First-principles data

When a C atom (in C6H20GeHfN3O3; bonded to 3 H and N; one of 6 alike) of the adsorbed product of the step Ge-O-H* + Hf(NMe2)4 → Ge-O-Hf(NMe2)3* + HNMe2 (earlier: GeCl4 binds at O-H and loses Cl as HCl, then H2O replaces the grafted group's Cl with OH, releasing HCl (three times)) on SiO2(101) (α-cristobalite, single SiOH: 4.9 nm⁻²) (surface concentration Γ = 0.61 nm⁻²) is calculated with r2SCAN ΔSCF on r2SCAN+rVV10 geometries (remark: its lab check passed, but had no case like this; the product may have lower forms), the carbon 1s ionisation energy referred to the adsorbate-free surface's vacuum level after calibration against a single measured line is 290.60 eV.
When a C atom (in C2H6N; bonded to 3 H and N; C-N 1.48 Å) of the adsorbed product of the step SiMe3(NMe2) → SiMe3* + NMe2* on pristine monoclinic HfO2(-111) (surface concentration Γ = 0.76 nm⁻²) is calculated with r2SCAN ΔSCF on r2SCAN+rVV10 geometries (remark: its lab check passed, but had no case like this; the product may have lower forms), the carbon 1s ionisation energy referred to the adsorbate-free surface's vacuum level after calibration against a single measured line is 290.73 eV.
We ran RPBE ΔSCF on r2SCAN+rVV10 geometries on a C atom (bonded to 3 H and S) of intact adsorbed MeSH on bare Ir(111) slab (surface concentration Γ = 0.98 nm⁻²) (remark: its lab check passed, but had no case like this) and found that its BE(C 1s) relative to the Fermi edge with single-line experimental calibration is 284.82 eV.
When a C atom (in C2H4O; bonded to 3 H and C) of reacted MeCHO (turned into C2H6NO (with NH2 from the slab, on Si)) on amorphous Si2N2O with 1.7 NH2, 3.4 OH and 3.4 NH per nm² (surface concentration Γ = 0.85 nm⁻²) is calculated with HSE06 ΔSCF on r2SCAN+rVV10 geometries (remark: its lab check passed, but had no case like this; one small patch, and a learned potential made the glass; the surface is metastable, as it has a lower form; other products may be lower), the carbon 1s ionisation energy referred to the adsorbate-free surface's vacuum level after calibration against a single measured line is 290.16 eV.
We ran HSE06 ΔSCF on r2SCAN+rVV10 geometries on a C atom (in C2H4O2; bonded to 3 H and C) of reacted acetic acid (inserted into a surface Si-Si bond) on Si(100)-(2×1) with two F atoms per dimer, one at each end (surface concentration Γ = 0.85 nm⁻²) (remark: other products may be lower) and found that its carbon 1s ionisation energy referred to the adsorbate-free surface's vacuum level after calibration against a single measured line is 291.06 eV.
We ran PBEsol ΔSCF on r2SCAN+rVV10 geometries on a C atom (in C2H5S; bonded to 2 H, C and S) of the adsorbed product of the step EtSH → SEt* + H* (EtSH dissociates at a bond to H) on bare W(110) (coverage 0.88 per nm²) (remark: its lab check passed, but had no case like this; the product may have lower forms) and found that its BE(C 1s) relative to the Fermi edge with single-line experimental calibration is 284.95 eV.
When a C atom (bonded to 3 H and C) of intact adsorbed BuNH2 on amorphous Al2O3 bearing 7.2 OH groups per square nanometer (surface concentration Γ = 0.90 nm⁻²) is calculated with r2SCAN ΔSCF on r2SCAN+rVV10 geometries (remark: one small patch, and a learned potential made the glass; the surface is metastable, as it has a lower form), the carbon 1s ionisation energy referred to the adsorbate-free surface's vacuum level after calibration against a single measured line is 290.16 eV.
We ran r2SCAN ΔSCF on r2SCAN+rVV10 geometries on a C atom (bonded to H and 2 N, and to Ru of the surface; one of 2 alike) of intact adsorbed 1,2,4-triazole on bare Ru(0001) slab (surface concentration Γ = 0.99 nm⁻²) (remark: its lab check passed, but had no case like this) and found that its BE(C 1s) relative to the Fermi edge with single-line experimental calibration is 285.77 eV.
We ran PBEsol ΔSCF on r2SCAN+rVV10 geometries on a C atom (bonded to O and 2 C) of intact adsorbed hexafluoroacetylacetone (enol) on β-Si3N4(0001) with 6.0 NH2 and 6.0 NH per nm² (coverage 0.67 per nm²) (remark: its lab check passed, but had no case like this; at best metastable, as a reacted form is lower) and found that its carbon 1s ionisation energy referred to the adsorbate-free surface's vacuum level after calibration against a single measured line is 290.14 eV.
We ran RPBE ΔSCF on r2SCAN+rVV10 geometries on a C atom (bonded to 2 H, O and C) of intact adsorbed BuOH on p(2×1)-O/Mo(110) (0.5 ML, threefold hollow) (surface concentration Γ = 0.89 nm⁻²) (remark: its lab check passed, but had no case like this) and found that its BE(C 1s) relative to the Fermi edge with single-line experimental calibration is 286.53 eV.
We ran RPBE ΔSCF on r2SCAN+rVV10 geometries on a C atom (bonded to 2 C and O, and to Ru of the surface; one of 2 alike) of intact adsorbed acetylacetone (enol) on clean RuAl(110) slab (surface concentration Γ = 1.00 nm⁻²) (remark: its lab check passed, but had no case like this) and found that its BE(C 1s) relative to the Fermi edge with single-line experimental calibration is 285.86 eV.
When a C atom (bonded to H and 2 C, and to Ta of the surface) of intact adsorbed acetylacetone (enol) on uncovered, distorted (100) face of TaN in its cubic phase (surface concentration Γ = 0.65 nm⁻²) is calculated with r2SCAN ΔSCF on r2SCAN+rVV10 geometries (remark: its lab check passed, but had no case like this; the thin slab distorts; the surface is metastable, as it has a lower form; the slab is probably too thin, so it may be 0.4 eV off; at best metastable, as a reacted form is lower), the BE(C 1s) relative to the Fermi edge with single-line experimental calibration is 284.75 eV.
We ran PBEsol ΔSCF on r2SCAN+rVV10 geometries on a C atom (bonded to 2 H, C and Ga; one of 3 alike) of gaseous triethylgallium (GaEt3) (isolated-molecule calculation) (remark: its lab check passed, but lacked some of these elements) and found that its vacuum-referenced C 1s core-level binding energy calibrated against one experimental peak is 289.61 eV and its C 1s binding energy shift relative to C bonded to 4 H in gas-phase CH4 is -1.23 eV.
We ran r2SCAN ΔSCF on r2SCAN+rVV10 geometries on a C atom (bonded to H and 2 C, and to Ti of the surface) of intact adsorbed MgCp2 on bare C54-TiSi2(001) (coverage 0.64 per nm²) (remark: its lab check passed, but had no case like this; the thin slab distorts; the surface is metastable, as it has a lower form; partly dissociated, with a bond stretched by over 18%) and found that its BE(C 1s) relative to the Fermi edge with single-line experimental calibration is 284.13 eV.
We ran PBEsol ΔSCF on r2SCAN+rVV10 geometries on a C atom (bonded to 2 H, C and Ga, and to Ti of the surface; one of 2 alike) of intact adsorbed GaEt3 on clean TiN(100) slab (surface concentration Γ = 0.86 nm⁻²) (remark: its lab check passed, but had no case like this; the hole is probably overscreened in this small cell) and found that its BE(C 1s) relative to the Fermi edge with single-line experimental calibration is 284.65 eV.
When a C atom (bonded to 3 H and C) of gaseous iodoethane (EtI) (isolated molecule) is calculated with RPBE ΔSCF on r2SCAN+rVV10 geometries, the vacuum-referenced C 1s core-level binding energy calibrated against one experimental peak is 291.03 eV and the C 1s binding energy shift relative to C bonded to 4 H in gas-phase CH4 is 0.19 eV.
When a C atom (bonded to F and 2 C, and to Rh of the surface; one of 2 alike) of intact adsorbed hexafluorobutadiene on bare Rh(111) slab (surface concentration Γ = 1.01 nm⁻²) is calculated with r2SCAN ΔSCF on r2SCAN+rVV10 geometries (remark: its lab check passed, but had no case like this), the BE(C 1s) relative to the Fermi edge with single-line experimental calibration is 285.28 eV.
When a C atom (bonded to 3 H and C; one of 2 alike) of gaseous diethylamine (HNEt2) (isolated-molecule calculation) is calculated with HSE06 ΔSCF on r2SCAN+rVV10 geometries, the vacuum-referenced C 1s core-level binding energy calibrated against one experimental peak is 290.55 eV and the C 1s binding energy shift relative to C bonded to 4 H in gas-phase CH4 is -0.29 eV.
We ran HSE06 ΔSCF on r2SCAN+rVV10 geometries on a C atom (bonded to 3 H and C) of intact adsorbed EtSH on amorphous InGaZnO4 with 6.9 OH per nm² (coverage 0.86 per nm²) (remark: its lab check passed, but had no case like this; one small patch, and a learned potential made the glass; the surface is metastable, as it has a lower form) and found that its carbon 1s ionisation energy referred to the adsorbate-free surface's vacuum level after calibration against a single measured line is 290.51 eV.
We ran PBEsol ΔSCF on r2SCAN+rVV10 geometries on a C atom (bonded to O and W; one of 4 alike) of intact adsorbed W(CO)6 on bare Cu(111) slab (surface concentration Γ = 1.14 nm⁻²) (remark: its lab check passed, but had no case like this; at best metastable, as a reacted form is lower) and found that its BE(C 1s) relative to the Fermi edge with single-line experimental calibration is 286.32 eV.
When a C atom (in C2H6In; bonded to 3 H and In; one of 2 alike) of reacted InMe3 (split into C2H6In (on Ge) and CH3 (on Ge)) on Ge(100)-p(2×2) (clean, buckled dimers) (surface concentration Γ = 0.78 nm⁻²) is calculated with r2SCAN ΔSCF on r2SCAN+rVV10 geometries (remark: its lab check passed, but had no case like this; other products may be lower), the carbon 1s ionisation energy referred to the adsorbate-free surface's vacuum level after calibration against a single measured line is 288.47 eV.
When a C atom (bonded to 3 H and O; one of 4 alike) of gaseous tetramethoxygermane (Ge(OMe)4) (isolated-molecule calculation) is calculated with RPBE ΔSCF on r2SCAN+rVV10 geometries, the vacuum-referenced C 1s core-level binding energy calibrated against one experimental peak is 292.05 eV and the C 1s binding energy shift relative to C bonded to 4 H in gas-phase CH4 is 1.21 eV.
We ran HSE06 ΔSCF on r2SCAN+rVV10 geometries on a C atom (bonded to 3 H and C; one of 2 alike) of gaseous diethyl sulfide (Et2S) (isolated-molecule calculation) and found that its vacuum-referenced C 1s core-level binding energy calibrated against one experimental peak is 290.69 eV and its C 1s binding energy shift relative to C bonded to 4 H in gas-phase CH4 is -0.15 eV.
We ran PBEsol ΔSCF on r2SCAN+rVV10 geometries on a C atom (in C4H10Al; bonded to 2 H, C and Al; one of 2 alike) of reacted AlEt3 (split into C4H10Al (on Ge) and C2H5 (on Si)) on Si0.5Ge0.5(100)-2×1 with 1 ML of H (one on every dimer atom) (surface concentration Γ = 0.82 nm⁻²) (remark: its lab check passed, but had no case like this; one random arrangement of the alloy; other products may be lower) and found that its carbon 1s ionisation energy referred to the adsorbate-free surface's vacuum level after calibration against a single measured line is 288.51 eV.